DFT results

Compound; Space group; System; Functional; E_vac − E_VBM [eV]
Ge2Si; I41/amd; (101)-oriented surface, slab thickness 11.6 Å, H-passivated; PBEsol; 4.42